amorphous In-Ga oxide (In:Ga = 2:1), O atom (neighbours Ga at 2.04 Å (which has 5 O), In at 2.07 Å (5 O), In at 2.24 Å (4 O), In at 2.27 Å (5 O); 2.57 Å from the defect) at an O vacancy holding one H (charge -1; as H on metal; the missing O was bonded to 4 In; nearest metals In at 2.1 Å, In at 2.2 Å, In at 2.3 Å, In at 2.4 Å and Ga at 2.7 Å) by r2SCAN (remark: not checked against measurements; a learned potential made the glass; it may ionize in a larger cell; metals trap two of the electrons, and in HSE06 such forms are almost never as stable as charge +1; without the cell's charged background, about 0.2 eV higher per unit of positive charge; with the core hole its sign may differ) -> initial-state O 1s core-level binding energy shift relative to the O average in the defect-free film 0.30 eV, change in the atom's initial-state O 1s binding energy on introducing the defect 0.21 eV
amorphous In-Ga oxide (In:Ga = 1:5), O atom (bonded to 3 Ga; 2.79 Å from the defect) at an O vacancy holding two H (charge +2; as one H on metal and a hydroxyl; the missing O was bonded to 3 Ga; nearest metals Ga at 1.9 Å, Ga at 2.2 Å, Ga at 2.3 Å, In at 3.5 Å and Ga at 3.7 Å) by r2SCAN (remark: not checked against measurements; a learned potential made the glass; without the cell's charged background, about 0.2 eV higher per unit of positive charge; with the core hole its sign may differ) -> initial-state O 1s core-level binding energy shift relative to the O average in the defect-free film -0.51 eV, change in the atom's initial-state O 1s binding energy on introducing the defect 0.04 eV
amorphous mixed oxide of indium, gallium and zinc in the atomic proportions 2:3:1, O atom (bonded to 2 Ga and 1 Zn; 3.88 Å from the defect) at interstitial H (charge -1; as a hydroxyl; nearest metals Ga at 2.3 Å, In at 2.7 Å, In at 2.8 Å, In at 3.1 Å and Ga at 3.2 Å) by r2SCAN (remark: not checked against measurements; a learned potential made the glass; it may ionize in a larger cell; metals trap two of the electrons, and in HSE06 such forms are almost never as stable as charge +1; without the cell's charged background, about 0.2 eV higher per unit of positive charge; with the core hole its sign may differ) -> initial-state O 1s core-level binding energy shift relative to the O average in the defect-free film 0.07 eV, change in the atom's initial-state O 1s binding energy on introducing the defect 0.25 eV
amorphous mixed oxide of indium, gallium and zinc in the atomic proportions 1:3:6, O atom (bonded to 1 In and 2 Zn; 2.93 Å from the defect) at an O vacancy holding two H (charge 0; as two H on metals; the missing O was bonded to 4 Zn; nearest metals Zn at 1.8 Å, Zn at 2.1 Å, Zn at 2.4 Å, Zn at 2.8 Å and Ga at 3.4 Å) by r2SCAN (remark: not checked against measurements; a learned potential made the glass; with the core hole its sign may differ) -> initial-state O 1s core-level binding energy shift relative to the O average in the defect-free film -0.48 eV, change in the atom's initial-state O 1s binding energy on introducing the defect 0.18 eV
amorphous In-Ga mixed oxide with a molar In-to-Ga ratio of 1:2, O atom (neighbours Ga at 1.85 Å (which has 4 O), Ga at 1.92 Å (4 O), Ga at 1.94 Å (5 O)), pristine, quenched model 6 by r2SCAN (remark: not checked against measurements; a learned potential made the glass) -> initial-state O 1s core-level binding energy shift relative to the O average in the defect-free film 0.27 eV
amorphous InGaZnO4 (cooled at 3 K/ps), O atom (bonded to 1 In and 2 Ga; 2.58 Å from the defect) at an O vacancy with one H 2.3 Å away (charge -1; as H on metal; the missing O was bonded to 2 In and 1 Ga; the metals nearest to the vacant site are Ga at 1.4 Å, In at 1.8 Å, In at 2.2 Å, Ga at 3.3 Å and Zn at 3.5 Å) by r2SCAN (remark: not checked against measurements; a learned potential made the glass; metals trap two of the electrons, and in HSE06 such forms are almost never as stable as charge +1; without the cell's charged background, about 0.2 eV higher per unit of positive charge; with the core hole its sign may differ) -> initial-state O 1s core-level binding energy shift relative to the O average in the defect-free film 0.06 eV, change in the atom's initial-state O 1s binding energy on introducing the defect -0.07 eV
amorphous In-Zn mixed oxide with a molar In-to-Zn ratio of 5:1, O atom (bonded to 2 In and 1 Zn; 3.68 Å from the defect) at two interstitial H from a split H2 (charge 0; as one H on metal and a hydroxyl; the metals nearest to either H are In at 1.8 Å, Zn at 2.3 Å, In at 2.6 Å, In at 2.8 Å and In at 3.2 Å) by r2SCAN (remark: not checked against measurements; a learned potential made the glass; with the core hole its sign may differ) -> initial-state O 1s core-level binding energy shift relative to the O average in the defect-free film 0.03 eV, change in the atom's initial-state O 1s binding energy on introducing the defect 0.06 eV
amorphous Ga-Zn mixed oxide with a molar Ga-to-Zn ratio of 1:1, O atom (bonded to 2 Ga and 1 Zn; 3.03 Å from the defect) at an O vacancy (charge +2; the missing O was bonded to 3 Ga; nearest metals Ga at 1.8 Å, Ga at 2.2 Å, Ga at 2.5 Å, Zn at 2.9 Å and Zn at 3.8 Å) by r2SCAN (remark: not checked against measurements; a learned potential made the glass; includes a lasting rearrangement of the glass; without the cell's charged background, about 0.2 eV higher per unit of positive charge; with the core hole its sign may differ) -> initial-state O 1s core-level binding energy shift relative to the O average in the defect-free film -0.10 eV, change in the atom's initial-state O 1s binding energy on introducing the defect -0.18 eV
amorphous mixed oxide of indium, gallium and zinc in the atomic proportions 1:4:1, O atom (bonded to 2 Ga and 1 Zn; 3.77 Å from the defect) at an O vacancy holding two H (charge +2; as one H on metal and a hydroxyl; the missing O was bonded to 2 Ga and 1 Zn; nearest metals Ga at 1.9 Å, Ga at 2.2 Å, Zn at 2.6 Å, Ga at 3.0 Å and Ga at 3.6 Å) by r2SCAN (remark: not checked against measurements; a learned potential made the glass; without the cell's charged background, about 0.2 eV higher per unit of positive charge; with the core hole its sign may differ) -> initial-state O 1s core-level binding energy shift relative to the O average in the defect-free film -0.23 eV, change in the atom's initial-state O 1s binding energy on introducing the defect 0.02 eV
amorphous Ga-Zn mixed oxide with a molar Ga-to-Zn ratio of 1:2, O atom (bonded to 1 Ga and 2 Zn; 3.98 Å from the defect) at interstitial H (charge +1; as a hydroxyl; nearest metals Zn at 2.4 Å, Ga at 2.4 Å, Zn at 2.5 Å, Zn at 2.7 Å and Ga at 2.9 Å) by r2SCAN (remark: not checked against measurements; a learned potential made the glass; without the cell's charged background, about 0.2 eV higher per unit of positive charge; with the core hole its sign may differ) -> initial-state O 1s core-level binding energy shift relative to the O average in the defect-free film 0.01 eV, change in the atom's initial-state O 1s binding energy on introducing the defect -0.09 eV
amorphous In-Zn mixed oxide with a molar In-to-Zn ratio of 1:2, O atom (bonded to 2 In and 2 Zn; 2.85 Å from the defect) at an O vacancy holding one H (charge +1; as H on metal; the missing O was bonded to 5 Zn; nearest metals Zn at 1.9 Å, Zn at 2.0 Å, Zn at 2.1 Å, Zn at 2.4 Å and Zn at 2.5 Å) by r2SCAN (remark: not checked against measurements; a learned potential made the glass; without the cell's charged background, about 0.2 eV higher per unit of positive charge; with the core hole its sign may differ) -> initial-state O 1s core-level binding energy shift relative to the O average in the defect-free film 0.24 eV, change in the atom's initial-state O 1s binding energy on introducing the defect 0.16 eV
Ga₂O₃ in the amorphous phase, O atom (bonded to 3 Ga; 3.02 Å from the defect) at interstitial H (charge +1; as a hydroxyl; nearest metals Ga at 2.5 Å, Ga at 2.5 Å, Ga at 2.8 Å, Ga at 2.9 Å and Ga at 3.2 Å) by r2SCAN (remark: not checked against measurements; a learned potential made the glass; includes a lasting rearrangement of the glass; without the cell's charged background, about 0.2 eV higher per unit of positive charge; with the core hole its sign may differ) -> initial-state O 1s core-level binding energy shift relative to the O average in the defect-free film 0.73 eV, change in the atom's initial-state O 1s binding energy on introducing the defect 0.05 eV